Computed values

Ba₃IrC₃N₃ (0001) (#176) (thickness t = 8.6 Å) was studied in PET-MAD-S 1.6 (machine-learned potential), where its surface energy equals 0.48 J/m².
Na₂LiPSe₄ (100) (#82) (thickness t = 3.6 Å) was studied in PET-OMAD-S+D3(BJ) (machine-learned potential), where its surface energy equals 0.48 J/m².